At the LDA level, Na3 O9 Sb2 Ta1 in P-3m1, no. 164 (remark: doubtful: the cell and its end members may not have kept one structure) shows an energy of mixing from NaTaO3 and NaSbO3 in the Pm-3m structure of -31.03 meV/atom.